Si, doped with 10^16 cm⁻³ Al and 10^18.1 cm⁻³ C, grown at 850 °C with 10^−3.5 bar of hydrogen by VASP (PBEsol with hybrid band edges) → log10 of the hole concentration in cm⁻³ 16.00, acceptor transition level relative to the VBM 0.0327 eV, log₁₀ of the solubility C_sol in cm⁻³ 18.76, chemical-potential supersaturation 0.935 eV
Cs2Se2SiTe (No. 12) by r2SCAN → net magnetic moment μ 0.00 Bohr magnetons per atom
IrLaP (112) (No. 109) by r2SCAN → non-dissociative CH4 adsorption energy with the r2SCAN functional -0.21 eV, adsorption energy ΔE_ads of CH4 dissociated into neighboring fragments, calculated with r2SCAN -0.41 eV
ThOsGe2 (Immm) by r2SCAN → ΔH_f -0.59 eV atom⁻¹
BrIn (No. 63) by r²SCAN+rVV10 → net magnetic moment μ 0.00 Bohr magnetons per atom
InP: InP with 1 Mg, 1 P and 1 Zn added, and 2 In removed, in charge state −1, structure 915a52 by r2SCAN → E − E_start -2.40 eV
DySbZr (001) (No. 139) by RPBE → RPBE ΔE_ads(*N) 0.34 eV
LaNi2Si2 (112) (No. 139), no spin by r²SCAN+rVV10 → surface energy γ 1.64 J m⁻²
BaThO3 (Pnma) by r²SCAN+rVV10 → mass density 7.66 g cm⁻³, energy above the lowest-energy combination of other phases 16 meV atom⁻¹, cohesive energy (E_coh) 7.10 eV atom⁻¹; vs measured: BaThO3 (phase not stated): density 7.66 g/cm³ (given as specific gravity)
BHO4Zn2 (11-1) (No. 4) by r²SCAN+rVV10 → surface energy γ 0.98 J m⁻²
O4SiSn2 (No. 15) by r²SCAN+rVV10 → mass density 4.87 g cm⁻³, cohesive energy (E_coh) 5.37 eV atom⁻¹
H in W doped with 1000 ppm Ru at T = 300 °C by our DFT code (LDA) → trap-site binding energy 0.354 eV, base-10 logarithm of the apparent diffusion coefficient D_app in m² s⁻¹ -8.844, base-10 logarithm of the apparent Sieverts coefficient in mol/(m³ Pa^½) -5.90, log10 of the permeability in mol m⁻¹ s⁻¹ Pa^(−1/2) -14.74
TlSnI3 (Cmcm) by r²SCAN+rVV10 → volume per atom 39.4 A^3/atom
KLa2PTe2 (P-3m1), (01-12) surface by r²SCAN+rVV10 → depth of the valence band maximum below the vacuum level in semilocal DFT 4.60 eV, semilocal electron affinity χ = E_vac − E_C 3.68 eV
GeO21Sr7Ti6 (No. 148) by r2SCAN → ΔH_f -3.32 eV atom⁻¹
CsPb5Rh2Tl (No. 65) by PBE → volume per atom 31.3 A^3/atom
α-AlNaO2 by HSE06 → theoretical minimum vertical gap between the valence and conduction bands 6.90 eV
CsGeF3 (R3m) by r²SCAN+rVV10 → net magnetic moment μ 0.00 Bohr magnetons per atom
ZrAu2Zn (Fm-3m), (100) surface by r2SCAN → surface energy γ 1.69 J m⁻²
Cl6DyNa3 (No. 163), element: Na, temperature: 600, vacancies: 2 by PET-OMat corrected by r²SCAN+rVV10, by classical dynamics (remark: an upper limit) → log₁₀ D_tr of Na (or upper bound) at 600 K for a vacancy fraction of 2% on its sublattice (classical MD, DFT-corrected potential) -6.15 cm²/s, log σ_ion (or upper bound) for Na at T = 600 K and 2% Na-site vacancy concentration -1.29 log₁₀ of S/cm
AuZr5N3 (P4/mmm) by PBE → theoretical electronic band gap 0.00 eV
InP on GaInAs2 at +0% strain, cation first by our DFT code (PBE) (remark: positive if it keeps its carrier in the second material) → ΔE_v 0.411 eV, conduction band edge offset 0.429 eV
AgAuO4Sc2 (No. 166) by HSE06 → volume per atom 13.8 A^3/atom
Br2FRb (No. 187) by r2SCAN → r2SCAN electronic dielectric constant 2.94
La2PbRu2 (No. 65), no spin by r2SCAN → mass density 8.79 g cm⁻³, cohesive energy (E_coh) 5.02 eV atom⁻¹, density of states at the Fermi level 0.921 per eV per atom
GaSb grown in a hydrogen ambient (10^−1 bar, 400 °C, anion share 1) with Zn at a doping level of 10^19.38 cm⁻³ and given a post-growth anneal at 400 °C by VASP (PBEsol with hybrid band edges) (remark: in holes, at the solubility limit) → doping limit in cm⁻³ (log10) 20.21
CaSiZn (0001) (No. 194), another cut by r2SCAN → surface energy γ 1.34 J m⁻²
CdIr2Y2 (112) (No. 71) by r2SCAN → surface energy γ 1.22 J m⁻²
Al20CaMg2 (No. 51) by the learned potential PET-MAD, at its own relaxed structure and not DFT's → mean atomic volume of the MLFF-optimized structure 17.42 A^3/atom, MLIP formation energy (MLIP-relaxed structures) -0.015 eV atom⁻¹, ML-potential decomposition energy (negative if stable, all structures relaxed with the same potential) 36 meV atom⁻¹
Si, doped with 10^20.4 cm⁻³ Ga, grown at 900 °C by our DFT code (r²SCAN) (remark: in holes, at the solubility limit) → doping limit in cm⁻³ (log10) 20.09
Ruddlesden-Popper O4Sr2Ti by r2SCAN → net magnetic moment μ 0.00 Bohr magnetons per atom
NaNi2P2 (101) (No. 139), no spin by PBE → surface energy γ 0.74 J m⁻²